Formula; Symmetry; System; Method; Remark; Result
CrIr7; Fm-3m; ε_biax = -1.5% in the (111) plane; HSE06; -; "electronic DOS in a window of about ±0.2 eV centered on the Fermi energy 0.664 states/eV per atom; DOS spin polarization near EF 5.96 %; maximum local spin moment 2.994 μB; E_strain 16.08 meV atom⁻¹; mean in-plane stress (negative in compression) -12.58 GPa"
La; Im-3m; -; PBEsol; -; "electronic DOS in a window of about ±0.2 eV centered on the Fermi energy 2.883 states/eV per atom; mean Fermi speed 2.968 10⁵ m/s"
Hf5Zn3; P4/mmm; -; PBEsol; -; electronic DOS in a window of about ±0.2 eV centered on the Fermi energy 0.660 states/eV per atom
TiPt8; I4/mmm; +1% uniaxial strain along [001]; LDA; -; electronic DOS in a window of about ±0.2 eV centered on the Fermi energy 0.941 states/eV per atom
Sc3Cu4; I4/mmm; +1.6% biaxial strain in the (001) plane, other dimensions held; r2SCAN+rVV10; -; "electronic DOS in a window of about ±0.2 eV centered on the Fermi energy 0.515 states/eV per atom; DOS spin polarization near EF 29.38 %; maximum local spin moment 0.322 μB"
FeV2S6; C2/m; -; optB88-vdW; doubtful; electronic DOS in a window of about ±0.2 eV centered on the Fermi energy 0.411 states/eV per atom
Ru5Pt4Mn; P4/mmm; -; BEEF-vdW; "not the ground state; doubtful"; electronic DOS in a window of about ±0.2 eV centered on the Fermi energy 1.341 states/eV per atom
SrPtGa2Si; I4mm; -; r2SCAN; -; electronic DOS in a window of about ±0.2 eV centered on the Fermi energy 0.372 states/eV per atom
PdCuSn4; P4/mmm; +0.75% uniaxial strain along [001]; LDA; -; electronic DOS in a window of about ±0.2 eV centered on the Fermi energy 0.366 states/eV per atom
Nb3TiB2Sn2; P3m1; in the unit cell of Nb3TiC2Sn2; HISS; -; electronic DOS in a window of about ±0.2 eV centered on the Fermi energy 0.358 states/eV per atom
SnTe3; P4/nmm; -; LDA; -; electronic DOS in a window of about ±0.2 eV centered on the Fermi energy 0.469 states/eV per atom
Cd3PtGa3Ge2; P-62m; 6 GPa; LAK; doubtful; electronic DOS in a window of about ±0.2 eV centered on the Fermi energy 0.324 states/eV per atom